DFT results

Q: What does DFT-LDA give for ZrTiS4 in P-3m1 (+1% biaxial strain in the (0001) plane)?
A: The average volume per atom is 19.6 Å3/atom.

Q: What does AM05 give for TiMo in R-3m (at 6 GPa)?
A: The DOS near E_F (about ±0.2 eV) is 1.212 states/eV per atom and the ⟨v_F⟩ is 4.414 10⁵ m/s.

Task: estimate the GGA-PBEsol result for Ge3Si3N8 in C2 (-2% uniaxial strain along [001]).
Answer: distance from Ge to its farthest first-shell neighbor 1.861 angstrom and mean lateral strain ε_lat 0.710 %

Q: What does GGA-PBE give for Ti2Pt2GeSi in Pmn21?
A: The density ρ is 10.51 g cm⁻³, the average nearest-neighbour interatomic distance is 2.510 angstrom, the lattice parameter along the a axis is 3.861 angstrom, the b lattice parameter is 6.415 angstrom, the lattice constant c is 7.481 angstrom and the mean bond length between the Pt site and its 12 nearest neighbours is 2.796 angstrom.